Simulation summary

VCr2B4 (Immm, #71)
functional: DFT-r2SCAN
density: 5.76 g/cm³
energy above competing phases: 4 meV/atom
cohesive energy: 5.78 eV/atom
states at Fermi level: 0.60 per eV per atom

Mn3Ga2O8 (C2/m, #12)
functional: r2SCAN+U
density: 5.19 g/cm³
energy above competing phases: 71 meV/atom

1T-HfSe2 (P-3m1)
functional: optB88-vdW
density: 7.31 g/cm³
observed: density 7.46 g/cm³

MnPSe3 (manganese phosphorus triselenide) (R-3, #148)
functional: r2SCAN+rVV10
density: 4.58 g/cm³
energy above competing phases: -61 meV/atom
cohesive energy: 3.53 eV/atom

ScPd6Sn (Fm-3m, #225)
functional: DFT-r2SCAN
density: 10.51 g/cm³
energy above competing phases: 6 meV/atom
cohesive energy: 4.67 eV/atom
states at Fermi level: 0.32 per eV per atom

Sc4ZrN4 (I4/m, #87)
functional: DFT-r2SCAN
density: 4.67 g/cm³
energy above competing phases: 52 meV/atom
cohesive energy: 6.44 eV/atom
states at Fermi level: 0.27 per eV per atom

CdAsP (I212121, #24)
functional: DFT-r2SCAN
density: 5.06 g/cm³
energy above competing phases: 30 meV/atom
cohesive energy: 2.59 eV/atom

K2S5 (potassium pentasulfide) (P212121, #19)
functional: r2SCAN+rVV10
density: 2.23 g/cm³
energy above competing phases: -11 meV/atom
cohesive energy: 3.18 eV/atom
observed: density 2.128 g/cm³

VCo (Pm-3m, #221)
functional: DFT-r2SCAN
density: 7.57 g/cm³
energy above competing phases: -48 meV/atom
cohesive energy: 4.85 eV/atom
states at Fermi level: 0.42 per eV per atom

Ca2VO4Br (Pbcm, #57)
functional: DFT-r2SCAN
density: 3.63 g/cm³
energy above competing phases: -13 meV/atom
cohesive energy: 5.69 eV/atom

Ba17CdCr12S36 (P1, #1)
functional: DFT-HSE06
density: 4.48 g/cm³
energy above competing phases: 57 meV/atom

NaAu9Zn3 (C2/m, #12)
functional: DFT-r2SCAN
density: 14.37 g/cm³
energy above competing phases: 8 meV/atom
cohesive energy: 2.97 eV/atom
states at Fermi level: 0.25 per eV per atom

HfNi2Rh (P4/mmm, #123)
functional: DFT-PBEsol
density: 12.48 g/cm³
energy above competing phases: -4 meV/atom
states at Fermi level: 1.04 per eV per atom

Sr2ZnUO6 (P21/c, #14)
functional: DFT-r2SCAN
density: 6.89 g/cm³
energy above competing phases: 35 meV/atom
cohesive energy: 5.77 eV/atom

CuInGeS4 (I-4, #82)
functional: r2SCAN+rVV10
density: 4.11 g/cm³
energy above competing phases: 2 meV/atom
cohesive energy: 3.85 eV/atom
observed: CuInGeS4 (tetragonal): density 4.09 g/cm³ (calculated from X-ray cell)

olivine-type Mg2SnSe4
functional: r2SCAN+rVV10
density: 4.59 g/cm³
energy above competing phases: 11 meV/atom
cohesive energy: 3.58 eV/atom

Sr3Ge2O7 (I4/mmm, #139)
functional: r2SCAN+rVV10
density: 5.98 g/cm³
energy above competing phases: 46 meV/atom
cohesive energy: 5.49 eV/atom

ZrP2 (zirconium diphosphide) (Pnma, #62)
functional: r2SCAN+rVV10
density: 5.07 g/cm³
energy above competing phases: -65 meV/atom
cohesive energy: 5.47 eV/atom
states at Fermi level: 0.13 per eV per atom
observed: density 5.098 g/cm³ (X-ray)

Ca47TiSn16O16 (I4/mmm, #139)
functional: DFT-r2SCAN
density: 3.82 g/cm³
energy above competing phases: 15 meV/atom
cohesive energy: 4.29 eV/atom
states at Fermi level: 0.00 per eV per atom

MgHf3N4 (Pm-3m, #221)
functional: DFT-r2SCAN
density: 11.33 g/cm³
energy above competing phases: -18 meV/atom
cohesive energy: 6.82 eV/atom
states at Fermi level: 0.14 per eV per atom

Pd5Sn2 (Pnma, #62)
functional: DFT-r2SCAN
density: 11.17 g/cm³
energy above competing phases: 26 meV/atom
cohesive energy: 4.35 eV/atom
states at Fermi level: 0.25 per eV per atom

Sr2MgN2 (I4/mmm)
functional: DFT-r2SCAN
density: 3.75 g/cm³
energy above competing phases: 142 meV/atom
cohesive energy: 3.61 eV/atom

Dy2FeN3 (Immm, #71)
functional: DFT-PBEsol
density: 9.60 g/cm³
energy above competing phases: -9 meV/atom

HfCuSiAs (P4/nmm, #129)
functional: DFT-r2SCAN
density: 9.03 g/cm³
energy above competing phases: 12 meV/atom
cohesive energy: 5.04 eV/atom
states at Fermi level: 0.15 per eV per atom